Simulation summary

We ran DFT-LDA on ScZr3O in Pm-3m and found that its E_form is -1.31 eV/atom.

When HfMgAl2 in P4/mmm is calculated with optB88-vdW, the mean atomic volume is 18.3 A^3/atom.